Simulation summary

formula & symmetry & system & method & result & measured \\
\hline
SnV$_3$O$_9$ & No. 9 & - & r2SCAN+U & calculated smallest direct band-gap energy E$_g$,dir 0.83 eV & - \\
CuNiMnO$_4$ & No. 74 & - & r2SCANh & formation enthalpy -1.47 eV atom⁻¹ & - \\
Sr$_3$Ir$_2$O$_9$ & No. 167 & - & r2SCAN & rigidity modulus 20 GPa; Young's modulus of elasticity 55 GPa & - \\
Mg$_{14}$HgZnO$_{16}$ & No. 123 & - & HSE06 & calculated fundamental gap including spin–orbit effects 2.97 eV; D$_{calc}$ 4.60 g cm⁻³; ΔE vs. competing phases 72 meV per atom & - \\
thortveitite-type dicalcium diarsenate & - & - & r2SCAN+rVV10 & rigidity modulus 38 GPa; Young's modulus of elasticity 101 GPa & - \\
TaV$_3$O$_6$ & No. 146 & - & r2SCAN+U & D$_{calc}$ 6.59 g cm⁻³; ΔE vs. competing phases -15 meV per atom & - \\
Ti$_2$VO$_4$ & No. 91 & - & r2SCAN+U & magnetization 0.00 T & - \\
Mg$_3$HgTe$_4$ & No. 121 & - & HSE06 & calculated smallest direct band-gap energy E$_g$,dir 2.30 eV; calculated fundamental gap including spin–orbit effects 2.01 eV & - \\
CuTaO3 & C2/m & - & HSE06, of the electrons alone, at long wavelengths & n$_{max}$ − n$_{min}$ 0.117; optical refractive index 2.035 & - \\
GdFe$_4$B & No. 191 & - & r2SCAN & V/N 13.2 Å³ per atom & - \\
Sn$_4$GeTe$_4$Se & No. 160 & - & r2SCAN+rVV10 & net magnetization 0.00 μB/atom & - \\
zinc orthosilicate-III & - & - & HSE06 & calculated smallest direct band-gap energy E$_g$,dir 4.71 eV & Zn2SiO4 (willemite, R-3): band gap = 5.4 eV \\
SbAsTeSe2 & R3m & - & r2SCAN+rVV10 & formation enthalpy -0.16 eV atom⁻¹ & - \\
Mn$_3$Cu$_5$ & No. 65 & - & r2SCAN & rigidity modulus 58 GPa; Young's modulus of elasticity 151 GPa & - \\
Pd$_6$Ag$_2$P & No. 225 & - & r2SCAN & V/N 16.0 Å³ per atom & - \\
MgZn$_2$N$_2$ & No. 164 & - & r2SCAN & D$_{calc}$ 5.60 g cm⁻³; ΔE vs. competing phases 30 meV per atom; cohesive energy per atom 3.17 eV atom⁻¹ & - \\
ScWN$_3$ & No. 161 & - & r2SCAN & energy separation to the next conduction band at the CBM 0.41 eV; smallest energy separation to the next band among states near the valence band maximum 0.00 eV; hole effective mass in the lightest direction 1.70 mₑ; highest hole effective mass in any crystal direction 1.84 mₑ; energy separation between the VBM and the opposite-spin valence band edge 0.00 eV; energy separation to the next band at the valence band maximum 0.15 eV & - \\
Mg$_2$Hg & No. 62 & (100) facet & r2SCAN+rVV10 & electron work function 3.68 eV & - \\
alpha-SrSiO3 & C2/c & (100) surface & r2SCAN & surface energy per unit area 0.88 J m-2 & - \\
Mn5Ga3 & P63/mcm & - & r2SCAN & D$_{calc}$ 6.80 g cm⁻³; ΔE vs. competing phases 19 meV per atom; cohesive energy per atom 3.27 eV atom⁻¹; DOS at the Fermi level 0.50 per eV per atom & - \\
NbV2C & C2/m & - & r2SCAN, from the Fermi surface & average unscreened plasma frequency 3.77 eV & - \\
InAsTe$_3$ & No. 11 & - & Boltzmann equation in r2SCAN+rVV10 & fraction of the phonon thermal conductivity carried by interband tunneling at 300 K (r2SCAN BTE) 17.62 %; r2SCAN+vdW average phonon linewidth-to-frequency ratio at 300 K 5.0 % & - \\
elemental phosphorus & No. 194 & - & r2SCAN+D4 & net magnetization 0.00 μB/atom & - \\
Nb$_3$Se$_4$ & No. 176 & - & r2SCAN+D4 & hyperbolic bandwidth 0.07 eV; CIELAB chroma C*$_{ab}$ 10; lightness index L* 72; colour coordinate a* -6; CIELAB b* 7; smallest principal value of ħω_p 0.57 eV & - \\